DFT results

ZnWF$_{6}$ in R$\bar{3}$ / r2SCAN+U (remark: without LO-TO splitting) / highest Γ-point phonon frequency 649 cm^-1
Be$_{3}$Mn$_{4}$Ge$_{3}$O$_{12}$S in P$\bar{4}$3n, temperature: 600 K / r2SCAN+U / wavenumber below which modes carry 50% of the heat in a polycrystal with 100 nm grains 59 cm^-1 / wavenumber below which modes carry 90% of the heat in a polycrystal with 100 nm grains 145 cm^-1
PbZrO$_{3}$ in P4mm, electrons in the conduction band / HSE06 + SOC / S (900 K, doping 1e+18 cm⁻³) -508 uV/K / S (900 K, doping 1e+19 cm⁻³) -312 uV/K / S (900 K, doping 1e+20 cm⁻³) -135 uV/K
Al(OH)3 in P212121 / r²SCAN / phonon cut-off frequency ν$_{max}$ 3614 cm^-1 / zone-center wavenumber ν$_{LO}$ of the highest longitudinal mode 3614 cm^-1 / average phonon frequency 1014 cm^-1 / Debye temperature Θ$_{D}$ based on the mean phonon frequency ⟨ω⟩ 1946 K / widest phononic band gap 1909 cm^-1 / zero-point vibrational energy (ZPVE) 188.6 meV per atom
Y$_{3}$MnAu$_{5}$ in R$\bar{3}$ / r²SCAN / Y-projected ⟨ω$_{ph}$⟩ 129 cm^-1 / Mn-projected ⟨ω$_{ph}$⟩ 147 cm^-1 / Au-projected ⟨ω$_{ph}$⟩ 72 cm^-1
MgSb$_{2}$S$_{4}$ in C2/m, temperature: 300 K / r2SCAN+rVV10 / lattice heat conductivity 3.2 W/(m·K) / lattice thermal conductivity without isotope scattering 3.2 W/(m·K) / lattice thermal conductivity at a grain size of 100 nm 2.4 W/(m·K) / lattice thermal diffusivity α$_{L}$ 2.2 mm²/s / isochoric heat capacity per unit volume 1.47 MJ/(m³ K) / anharmonic phonon linewidth as a percentage of phonon frequency (weighted by heat capacity) 2.6
Cd$_{4}$TeSe$_{3}$ in R3m, temperature: 300 K / r2SCAN+rVV10 / lattice heat conductivity 3.4 W/(m·K) / lattice thermal conductivity without isotope scattering 3.4 W/(m·K) / lattice thermal conductivity at a grain size of 100 nm 2.0 W/(m·K) / lattice thermal diffusivity α$_{L}$ 2.5 mm²/s / isochoric heat capacity per unit volume 1.34 MJ/(m³ K) / anharmonic phonon linewidth as a percentage of phonon frequency (weighted by heat capacity) 3.0
BaSrTeS in R3m / r2SCAN and r2SCAN+rVV10 (remark: signs depend on the cell's orientation) / electro-optic tensor element r$_{51}$ 0.49 pm/V / electro-optic tensor element r$_{13}$ 0.44 pm/V / electro-optic tensor element r$_{22}$ -0.26 pm/V / electro-optic tensor element r$_{33}$ 0.11 pm/V
beta-K2SO4-type Cs2SeO4 in Pnma / r²SCAN / optical permittivity ε$_{opt}$ 2.57 / ε$_{ionic}$ 4.41 / refractive index 1.60 / birefringence 0.003 / normal-incidence reflectance below the band gap 0.054 / optical polarizability 12.5 Å³ per formula unit; vs expt.: refractive index 1.59 (at 589 nm)
CsYbS$_{2}$ in P6$_{3}$/mmc, temperature: 300 K / r2SCAN+rVV10 / median mean free path of heat-carrying phonons 31 nm / median group velocity v$_{g}$ of the heat carriers 1.6 km s⁻¹ / median phonon scattering time for heat-carrying modes 20 ps
LaV$_{3}$O$_{9}$ in C222$_{1}$ / r²SCAN (remark: signs depend on the cell's orientation) / electro-optic tensor element r$_{41}$ 2.46 pm/V / electro-optic tensor element r$_{52}$ 2.20 pm/V / electro-optic tensor element r$_{63}$ 1.88 pm/V
La$_{2}$GeRuO$_{8}$ in C2 / HSE / optical permittivity ε$_{opt}$ 4.70 / refractive index 2.17 / birefringence 0.137 / normal-incidence reflectance below the band gap 0.136 / optical polarizability 21.2 Å³ per formula unit